Simulation summary

formula & space group & method & ΔE$_{f}$ [eV/atom] \\
\hline
InAlPAs & Cc & DFT (PBEsol) & -0.3 \\
MoSiC$_{2}$ & P6$_{3}$mc & PET-MAD-S 1.6 (machine-learned potential) & 0.2 \\